First-principles data

(001) monoclinic TiAgIn surface in C2/m, No. 12, 9.6 Å thick layer by r2SCAN (remark: doubtful: a label or description may not fit the structure that was computed) => workfunction 4.38 eV
Ga7As3Sb4 in Cm, neutral Sb-on-Ga antisite (site 4 of 7), 42-atom cell by HSE06 => calculated energy of the lowest unoccupied state relative to the highest occupied state 0.000 eV, net μ_spin per cell 0.000 μ_B, largest atomic spin magnetic moment 0.000 μ_B
rhombohedral CaTlSCl in R3m, No. 160, 2D sheet, 1 layer thick by optB88-vdW => formation energy per atom -1.79 eV per atom
geikielite (MgTiO3) in R-3, No. 148 by optB86b-vdW => calculated largest spacing between adjacent energy levels near the Fermi level 3.578 eV, calculated energy of the lowest unoccupied state relative to the highest occupied state 3.578 eV; vs expt.: band gap = 3.7 eV (298 K)
orthorhombic CaRhIn4 in Pmma, No. 51, substitutional lead on the indium site (next to 2 Ca, 8 In and 2 Rh), 1-in-16 replacement by r2SCAN => electronic density of states near the Fermi level (within about 0.4 eV) 0.239 states/eV per atom
(110) monoclinic FeCo2 surface in C2/m, No. 12, 10.2 Å thick layer by HSE06 => workfunction 3.99 eV
monoclinic BaCaMg in C2/m, No. 12 by r2SCAN => electronic density of states near the Fermi level (within about 0.4 eV) 1.171 states/eV per atom
trigonal Hf3NbAl2C2 in P3m1, No. 156 by r2SCAN => formation energy per atom -0.75 eV per atom
YAgSSe in R-3m, (0001) surface, 10.9 Å film by r2SCAN+D3(BJ) => calculated direct gap Eg,dir 2.111 eV
triclinic CoNiV4Se8 in P-1, No. 2 by AM05 (remark: doubtful: it includes the strain energy of another functional's geometry) => E_mix (ref. NiV2Se4 and CoV2Se4, both C2/m) -0.355 meV/atom
hexagonal SrNiCuSi in P-6m2, No. 187 by PET-OMat-S (machine-learned potential) (remark: without LO-TO splitting) => highest Γ-point phonon frequency 340 cm^-1
rhombohedral Ti4Zr2C5 in R-3m, No. 166, neutral vacancy on the carbon sublattice (5-fold site), pure-element reservoirs, 33-atom supercell by HSE06 (remark: doubtful: it includes the strain energy of another functional's geometry) => formation energy E_f 2.59 eV